Calculated properties

α-cristobalite SiO2(101) surface with 4.9 single silanol groups per nm², band of the antisymmetric Hf-O stretch of OH bonded to Hf (one mode per cell) at the reacting site before the step Hf-O-H* + Ti(OMe)4 → Hf-O-Ti(OMe)3* + MeOH (earlier: HfCl4 binds at O-H and loses Cl as HCl, then H2O replaces the grafted group's Cl with OH, releasing HCl (three times)), slab model with a cell area of 1.6 nm² | DFT-PBEsol (remark: not checked against measurements; less sure, as it couples to atoms that were held) | integrated IR absorption intensity per cell, polarised along the surface normal 1.3 km/mol